Simulation summary

compound, symmetry, system, method, ΔH_sol(Br on C site) [eV], solution energy of Br on the C site at saturation [eV], volume change per Br atom substituting for C [Å^3]
Ti3MoC3, Cmcm, isolated Br solute atom, r²SCAN, 2.56, 4.21, 12.3
ZrTa3C4, I4/mmm, isolated Br solute atom, r²SCAN, 3.98, 5.62, 16.6
Ti2V2C3, C2/m, dilute Br solute, r²SCAN, 3.44, 5.25, 14.6